Computed values

| compound | symmetry | functional | calculated energy gap [eV] |
|---|---|---|---|
| Cu4Zn2Si2Se5S3 | P1 | HSE06 | 2.09 |